Calculated properties

We ran HSE on TaNb2Al9 (Fmmm) and found that its volume is 15.7 Å³/atom.

We ran r²SCAN on Mn3FeAu2C2 (Pm) and found that its volume is 12.0 Å³/atom.

When ordered AlAs0.25Sb0.75 (Amm2) is calculated with PET-OMat-S (machine-learned potential), the elastic Debye temperature is 294.1 K.

We ran GGA-PBEsol on Al2BP2As (I-4m2) (remark: doubtful) and found that its mean electronic relative permittivity is 10.38, its mean lattice thermal conductivity at 300 K is 25.20 W/(m K), its lattice thermal conductivity across the c axis at 300 K is 29.59 W/(m K), its mean lattice thermal conductivity at 300 K with a single isotope of each element is 25.34 W/(m K) and its long-wavelength refractive index (mean over directions) is 3.223.